wurtzite gallium(III) nitride (P6$_{3}$mc), nearest-neighbor S$_\text{N}$–Si$_\text{Ga}$ pair; r2SCAN; complex binding energy for (S$_\text{N}$–Si$_\text{Ga}$)$^{••}$ from S$_\text{N}^{•}$ + Si$_\text{Ga}^{•}$ (energy cost of separating the pair): -0.77 eV
4H-carborundum (P6$_{3}$mc), nearest-neighbor O$_\text{C}$–H$_\text{i}$ pair; HSE06; complex binding energy for p-type limit, E$_{F}$ = E$_{v}$ (energy cost of separating the pair): -0.83 eV; complex binding energy for E$_{F}$ = E$_{v}$ + E$_{g}$/2 (energy cost of separating the pair): 1.55 eV; complex binding energy for n-type limit, E$_{F}$ = E$_{c}$ (energy cost of separating the pair): 0.55 eV; complex binding energy for neutral defects (energy cost of separating the pair): 2.28 eV
hafnon (hafnium orthosilicate), nearest-neighbor F$_\text{O}$–Si$_\text{Hf}$ pair; HSE06; complex binding energy for E$_{F}$ = E$_{v}$ + E$_{g}$/2 (energy cost of separating the pair): 0.99 eV; complex binding energy for neutral defects (energy cost of separating the pair): 2.58 eV
indium gallium zinc oxide (P2/m), nearest-neighbor Zn$_\text{Ga}$–V$_\text{Ga}$ pair, ordered alloy structure; r2SCAN (remark: v_Ga(-2) can rearrange into a lower defect; v_Ga can rearrange into a lower defect); complex binding energy for (Zn$_\text{Ga}$–V$_\text{Ga}$)′′′ from Zn$_\text{Ga}$′ + V$_\text{Ga}$′′ (energy cost of separating the pair): -0.58 eV